Simulation summary

formula	symmetry	theory	elastic Debye temperature [K]
HfPdCoGa	F-43m	r²SCAN	304.4